DFT results

Within GGA-PBEsol, monoclinic Co$_{6}$FePt$_{7}$ [C2/m, monoclinic] ((001)-plane biaxial strain: +2%) is found to have a calculated energy gap of 0.0 eV.
cubic Co$_{2}$MgSi [Fm$\bar{3}$m, cubic] was studied in r²SCAN, where its calculated energy gap equals 0.0 eV.
monoclinic C$_{6}$H$_{10}$S$_{6}$ [C2, monoclinic] (at p = 6 GPa) was studied in evGW0@PBEsol, where its calculated energy gap equals 3.0 eV.
Within PBEsol+DMFT, orthorhombic Co$_{5}$Cu$_{2}$Ru [Immm, orthorhombic] (+4.5% shear deformation between [001] and [100]) is found to have a calculated energy gap of 0.0 eV.
hexagonal carbon disulfide [P6$_{3}$/mmc, hexagonal] was studied in mTASK, where its calculated energy gap equals 0.0 eV.
Within optB86b-vdW, monoclinic CoNiSi$_{2}$Zr$_{2}$ [C2/m, monoclinic] (+0.75% axial strain in the [100] direction) is found to have a calculated energy gap of 0.0 eV.
Within HSE06+D3, monoclinic C$_{2}$H$_{3}$AgClN [P2$_{1}$/m, monoclinic] (at p = 4.5 GPa) is found to have a calculated energy gap of 4.2 eV.
Within r2SCAN+D3(BJ), monoclinic C$_{9}$H$_{9}$ClO$_{3}$ [P2$_{1}$, monoclinic] (at p = 1.5 GPa) is found to have a calculated energy gap of 3.3 eV.
ReV2S4Se2 [P3m1, No. 156] was studied in optB88-vdW, where its calculated energy gap equals 0.0 eV.
Within TPSS, tetragonal Ba$_{2}$Br$_{6}$Cu [I4/mmm, tetragonal] is found to have a calculated energy gap of 0.0 eV.
Within r²SCAN, monoclinic Au$_{3}$Co$_{2}$Fe$_{2}$Pt$_{5}$ [Cm, monoclinic] is found to have a calculated energy gap of 0.0 eV.
Within HSE06, hexagonal PbSSeZn [P6$_{3}$mc, hexagonal] (at the lattice parameters of HgZnSSe) is found to have a calculated energy gap of 1.1 eV.
CO2 [Pa-3] (at 8 GPa) was studied in HSE06+D3, where its calculated energy gap equals 9.2 eV.
TiNiAl6 [C2] was studied in WC, where its calculated energy gap equals 0.0 eV.
Within r2SCAN+D3(BJ), triclinic C$_{18}$H$_{12}$Br$_{4}$ [P$\bar{1}$, triclinic] ((001)-plane biaxial strain: +1.2%) is found to have a calculated energy gap of 1.5 eV.
monoclinic PtRu$_{2}$Ti [P2$_{1}$/m, monoclinic] was studied in HSE12s, where its calculated energy gap equals 0.0 eV.